Calculated properties

transition-state theory on optB88-vdW//r2SCAN+rVV10 predicts that HfCl4 adsorbed on a full inhibitor layer of butyltrihydroxysilane (bound by Si(nBu)(OH)3 → SiC4H11O3* + ½ H2; 5.1 per nm²) on clean Ru(0001) (1.57 nm² cell, gas at 10 Pa) (remark: not checked against measurements; with estimated vibrations) has a lg θeq for molecular adsorption at 250 °C, with no reactions considered of -8.7.

optB88-vdW//r2SCAN+rVV10 predicts that the reaction Mo(CO)6 → Mo(CO)5* + CO* at a full inhibitor layer of butanethiol (bound by BuSH → C4H9S* + ½ H2; 5.6 per nm²) on pristine TiN(100) (1.78 nm² cell) (remark: not checked against measurements; from a constrained structure, not a true saddle; its electronic state is in doubt; the reference layer relaxed to a lower form) has a reaction barrier from the adsorbed state of 5.16 eV.

HSE06-D3(BJ)//r2SCAN+rVV10 predicts that the reaction O-H* + MoCl5 → O-MoCl4* + HCl on hydroxylated rutile-type SnO2(110) with 4.7 μ1-OH and 4.7 μ2-OH per nm² (1.29 nm² cell) (remark: r2SCAN+rVV10 missed its lab check on barriers; includes a surface proton's move; other bonds change too; sensitive to the slab's thickness; the saddle may be that of another motion) has a reaction barrier from the adsorbed state of 0.79 eV.

RPBE//r2SCAN+rVV10 predicts that the reaction Mo(cht)(CO)3 → C10H7MoO3* + H* (by C-H scission, on the surface's metal atoms; Mo(cht)(CO)3 = tricarbonyl(cycloheptatriene)molybdenum) on bare cubic TaN(100), distorted (1.54 nm² cell) (remark: r2SCAN+rVV10 missed its lab check on barriers; a structure isn't fully relaxed; its electronic state is in doubt; the ideal slab's distortion is peculiar to this cell) has a ΔETS (vs. separated reactants) of 0.11 eV.